DFT results

compound; symmetry; functional; result
scandium trifluoride; Pnma, no. 62; DD-r2SCANH; theoretical electronic band gap 11.03 eV
Si7P6S2; Immm, no. 71; r²SCAN; theoretical minimum direct band gap 1.31 eV
H-terminated diamond (111); -; LDA; "energy of grafting 0.000 eV per site; electron affinity (E_vac − EC) -0.553 eV"
BaLaAu2; Fm-3m, no. 225; PBE; E_form -0.67 eV/atom